Calculated properties

RuAl$_2$, (10$\bar{1}$0)-cut slab, ~15 Å slab cut parallel to {211} of the cubic parent structure, with Ge occupying the outermost Al sites by revPBE -> vacuum work function 4.26 eV